First-principles data

When ordered Ge$_{0.75}$Sn$_{0.25}$ (space group P$\bar{3}$m1) (under biaxial strain of +0.8% in the (0001) plane) is calculated with DFT (PBEsol), the out-of-plane strain ε$_{⊥}$ for the (0001) orientation is -0.309 %.
We ran DFT (PBEsol) on ZnGeN2 (space group R3m) (+0.8% biaxial strain in the (0001) plane) and found that its out-of-plane strain ε$_{⊥}$ for the (0001) orientation is -0.418 %.
We ran DFT (PBEsol) on N4 Nb3 Ru1 (space group P3m1) (under biaxial strain of +0.75% in the (0001) plane) and found that its out-of-plane strain ε$_{⊥}$ for the (0001) orientation is -0.822 %.
We ran rev-vdW-DF2 on Ti2S3Se (space group P3m1) (+0.75% biaxial strain in the (0001) plane) and found that its out-of-plane strain ε$_{⊥}$ for the (0001) orientation is -0.447 %.